Simulation summary

Crystal & Symmetry & Theory & Remark & Result \\
\hline
WVSiGe₃ & #38 & DFT-LDA & - & density of states within about 0.2 eV of the Fermi energy 0.369 states/eV per atom \\
Ta2ZrMoP4 & P3m1 & r2SCAN+SOC & - & density of states within about 0.2 eV of the Fermi energy 0.284 states/eV per atom \\
Ta₂ZnGa₃ & #166 & DFT-LDA & - & density of states within about 0.2 eV of the Fermi energy 0.236 states/eV per atom \\
ordered Sn₀.₃Si₀.₇ & #44 & DFT-LDA & - & density of states within about 0.2 eV of the Fermi energy 0.106 states/eV per atom \\
LaCoAl₄Ge₂ & #166 & HSE12 & - & density of states within about 0.2 eV of the Fermi energy 0.253 states/eV per atom \\
Sr2AlIn3 & Cm & OFR2 & - & density of states within about 0.2 eV of the Fermi energy 0.326 states/eV per atom \\
Y₂PdAg & #123 & LDA (VWN) & doubtful & density of states within about 0.2 eV of the Fermi energy 0.709 states/eV per atom \\
Hf2ZrRh & P4/mmm & MS2 & - & density of states within about 0.2 eV of the Fermi energy 0.929 states/eV per atom; average vF 3.433 10⁵ m/s \\